{"formula": "gaseous CuH(vtms)", "case": "name: hydrido(vinyltrimethylsilane)copper", "xc": "CCSD(T)//ωB97X-D3(BJ)", "remark": "not checked against measurements", "vertical ionization potential [eV]": 8.53, "adiabatic IP (cation undergoes rearrangement) [eV]": 7.69, "electron affinity E(optimized neutral) − E(optimized anion) [eV]": 0.44, "anion vertical detachment energy [eV]": 0.72}
{"formula": "gaseous PdCl2(cod)", "case": "name: dichloro(1,5-cyclooctadiene)palladium", "xc": "B2GP-PLYP-D3(BJ)//ωB97X-D3(BJ)", "remark": "not checked against measurements", "vertical ionization potential [eV]": 9.08, "adiabatic IP [eV]": 8.56, "vertical electron affinity (VEA) [eV]": 1.20, "adiabatic electron affinity (AEA) for forming the rearranged anion [eV]": 1.72, "VDE (rearranged anion) [eV]": 3.23}
{"formula": "gaseous Te(NH2)(NHtBu)", "case": "name: amido(tert-butylamido)tellurium", "xc": "CCSD(T)//ωB97X-D3(BJ)", "remark": "not checked against measurements", "vertical ionization potential [eV]": 8.02, "electron affinity E(optimized neutral) − E(optimized anion) [eV]": 0.28, "anion vertical detachment energy [eV]": 1.41}
{"formula": "gaseous InCl2(iPr-amd)", "case": "name: dichloro(N,N'-diisopropylacetamidinato)indium", "xc": "ωB97M-V//ωB97X-D3(BJ)", "remark": "not checked against measurements", "vertical ionization potential [eV]": 8.25, "adiabatic IP [eV]": 7.88, "electron affinity E(optimized neutral) − E(optimized anion) [eV]": 1.05, "anion vertical detachment energy [eV]": 2.40}
{"formula": "gaseous SiCpF3", "case": "name: (cyclopentadienyl)trifluorosilane", "xc": "CCSD(T)//ωB97X-D3(BJ)", "remark": "not checked against measurements", "vertical ionization potential [eV]": 9.22, "adiabatic IP [eV]": 8.83}
{"formula": "gaseous Al(EtCp)Me", "case": "name: (ethylcyclopentadienyl)(methyl)aluminium", "xc": "CCSD(T)//ωB97X-D3(BJ)", "remark": "not checked against measurements", "vertical ionization potential [eV]": 5.97, "adiabatic IP [eV]": 4.93, "vertical electron affinity (VEA) [eV]": 0.40, "adiabatic electron affinity (AEA) for forming the rearranged anion [eV]": 1.13, "VDE (rearranged anion) [eV]": 2.06}
{"formula": "gaseous NbPhCl4", "case": "name: tetrachloro(phenyl)niobium", "xc": "PBE0-D3(BJ)//ωB97X-D3(BJ)", "remark": "not checked against measurements", "vertical ionization potential [eV]": 9.10, "adiabatic IP [eV]": 8.54, "vertical electron affinity (VEA) [eV]": 2.47, "electron affinity E(optimized neutral) − E(optimized anion) [eV]": 2.81, "anion vertical detachment energy [eV]": 3.04}
{"formula": "gaseous Sn(OH)(iPr-amd)", "case": "name: (N,N'-diisopropylacetamidinato)(hydroxo)tin", "xc": "B2GP-PLYP-D3(BJ)//ωB97X-D3(BJ)", "remark": "not checked against measurements", "vertical ionization potential [eV]": 7.78, "adiabatic IP [eV]": 7.32}
{"formula": "gaseous P(NHMe)3", "case": "name: tris(methylamino)phosphine", "xc": "PBE0-D3(BJ)//ωB97X-D3(BJ)", "remark": "not checked against measurements", "vertical ionization potential [eV]": 7.70, "adiabatic IP [eV]": 6.88}
{"formula": "gaseous V(NtBu)H3", "case": "name: (tert-butylimido)trihydridovanadium", "xc": "ωB97M-V//ωB97X-D3(BJ)", "remark": "not checked against measurements; unsure, as CCSD(T) disagrees; the double hybrid and the other functionals disagree", "vertical ionization potential [eV]": 9.98}
{"formula": "gaseous GeH3(hmds)", "case": "name: (bis(trimethylsilyl)amino)germane", "xc": "PBE0-D3(BJ)//ωB97X-D3(BJ)", "remark": "not checked against measurements", "vertical ionization potential [eV]": 8.28, "adiabatic IP [eV]": 7.84}
{"formula": "gaseous S(OH)(OtBu)", "case": "name: (tert-butoxo)(hydroxo)sulfur", "xc": "r²SCAN-D4//ωB97X-D3(BJ)", "remark": "not checked against measurements", "vertical ionization potential [eV]": 8.31, "adiabatic IP [eV]": 7.70, "adiabatic electron affinity (AEA) for forming the rearranged anion [eV]": 1.37, "VDE (rearranged anion) [eV]": 2.03}
{"formula": "gaseous W(CO)5(py)", "case": "name: pentacarbonyl(pyridine)tungsten", "xc": "PBE0-D3(BJ)//ωB97X-D3(BJ)", "remark": "not checked against measurements", "vertical ionization potential [eV]": 7.41, "adiabatic IP [eV]": 7.27, "vertical electron affinity (VEA) [eV]": 0.67, "electron affinity E(optimized neutral) − E(optimized anion) [eV]": 0.96, "anion vertical detachment energy [eV]": 1.05}
{"formula": "gaseous MgH(NiPr2)", "case": "name: (diisopropylamido)hydridomagnesium", "xc": "PBE0-D3(BJ)//ωB97X-D3(BJ)", "remark": "not checked against measurements", "vertical ionization potential [eV]": 7.12, "adiabatic IP [eV]": 6.86}
{"formula": "gaseous GeF4(PH3)", "case": "name: tetrafluoro(phosphine)germanium", "xc": "CCSD(T)//ωB97X-D3(BJ)", "remark": "not checked against measurements", "vertical ionization potential [eV]": 11.71, "adiabatic ionization energy (cation is a weakly bound complex of fragments) [eV]": 9.56, "EA_ad (anion is a loosely bound fragment complex) [eV]": 1.41, "VDE (fragmented anion, loosely held together) [eV]": 3.84}
{"formula": "gaseous SeMe(tBu)", "case": "name: (tert-butyl)(methyl)selenium", "xc": "r²SCAN-D4//ωB97X-D3(BJ)", "remark": "this method's mean absolute error is over its lab check's limit", "vertical ionization potential [eV]": 7.90}
{"formula": "gaseous IrCp(CO)(NCMe)", "case": "name: (acetonitrile)(carbonyl)(cyclopentadienyl)iridium", "xc": "r²SCAN-D4//ωB97X-D3(BJ)", "remark": "not checked against measurements", "vertical ionization potential [eV]": 7.36, "adiabatic IP (cation undergoes rearrangement) [eV]": 6.28, "anion vertical detachment energy [eV]": 2.16}
{"formula": "gaseous Cr(CO)4(PF3)", "case": "name: tetracarbonyl(trifluorophosphine)chromium", "xc": "PBE0-D3(BJ)//ωB97X-D3(BJ)", "remark": "not checked against measurements", "vertical ionization potential [eV]": 8.37, "vertical electron affinity (VEA) [eV]": 2.04, "electron affinity E(optimized neutral) − E(optimized anion) [eV]": 2.41, "anion vertical detachment energy [eV]": 2.77}
{"formula": "gaseous SnH3(hmds)", "case": "name: (bis(trimethylsilyl)amido)trihydridotin", "xc": "ωB97M-V//ωB97X-D3(BJ)", "remark": "not checked against measurements", "vertical ionization potential [eV]": 8.54, "adiabatic IP [eV]": 7.95, "electron affinity E(optimized neutral) − E(optimized anion) [eV]": 0.12, "anion vertical detachment energy [eV]": 1.90}
{"formula": "gaseous Ti(CH2Ph)Cl3", "case": "name: (benzyl)trichlorotitanium", "xc": "PBE0-D3(BJ)//ωB97X-D3(BJ)", "remark": "not checked against measurements", "vertical ionization potential [eV]": 8.43, "adiabatic IP [eV]": 8.06, "vertical electron affinity (VEA) [eV]": 1.89, "electron affinity E(optimized neutral) − E(optimized anion) [eV]": 2.39, "anion vertical detachment energy [eV]": 2.74}